The reaction 1/2 F2(g) → F(surface) on initially bare GaAs(110), after adsorbing 17.7 F per nm² (1.35 nm² cell) was studied in rev-vdW-DF2//r²SCAN+rVV10 (remark: r2SCAN+rVV10 missed its lab check on metals; a rebuilt layer, which a real surface needn't reach), where its mean reaction energy between zero coverage and this coverage equals -3.22 eV and its incremental reaction energy, averaged from 13.3 per nm² up to this coverage equals -3.00 eV. Within rev-vdW-DF2//r²SCAN+rVV10, the reaction 1/2 H2(g) → H(surface) on hexagonal 4H-SiC(11-20), initially bare, with H adsorbed at 3.7 per nm² (surface unit cell of 1.07 nm²) (remark: r2SCAN+rVV10 missed its lab check on metals) is found to have a mean reaction energy between zero coverage and this coverage of -1.21 eV and an incremental reaction energy, averaged from 1.9 per nm² up to this coverage of -1.22 eV. The reaction N(surface) + 3 HF(g) → 3 F(surface) + NH3(g) on rearranged form of amorphous Si3N4 with F and NH, after replacing 2.6 N per nm² by 3 F each (1.16 nm² cell) was studied in rev-vdW-DF2//r²SCAN+rVV10 (remark: not checked against measurements; a rebuilt layer, which a real surface needn't reach; its edge-sharing tetrahedra may be unusually reactive; one patch of a glass that a learned potential made), where its incremental reaction energy, averaged from 1.7 per nm² up to this coverage equals -2.66 eV. The reaction F(g) → F(surface) on F-covered Si(111) at 1.3 F atoms/nm², starting from the clean (2×2) reconstruction with adatoms and rest atoms (surface unit cell of 1.53 nm²) was studied in HSE06//r²SCAN+rVV10 (remark: r2SCAN+rVV10 missed its lab check on metals), where its mean reaction energy between zero coverage and this coverage equals -5.54 eV. Within r²SCAN+rVV10, the reaction NH2(surface) + HF(g) → F(surface) + NH3(g) on GaN(10-10):NH2,H (one NH2 per top Ga, one H per top N) with 2.0 NH2 nm⁻² → F (surface unit cell of 0.99 nm²) (remark: not checked against measurements) is found to have a mean reaction energy between zero coverage and this coverage of -0.97 eV and an incremental reaction energy, averaged from 1.0 per nm² up to this coverage of -0.98 eV. The reaction HI(g) → I(surface) + 1/2 H2(g) on germanium (100) surface, initially bare with p(2×2) buckled dimers, with 4.7 × 10¹⁴ I atoms/cm² adsorbed (surface unit cell of 1.28 nm²) was studied in RPBE//r²SCAN+rVV10 (remark: r2SCAN+rVV10 missed its lab check on metals), where its mean reaction energy between zero coverage and this coverage equals -1.03 eV.